Simulation summary

Crystal & Space group & Theory & Density [g/cc] & Energy relative to competing phases [meV per atom] & Crystal binding energy relative to isolated atoms [eV per atom] & DOS at the Fermi level [per eV per atom] \\
\hline
Ag$_2$CuPO$_4$ & P$\bar{1}$ & r2SCAN+rVV10 & 6.28 & 58 & 4.46 & 0.24 \\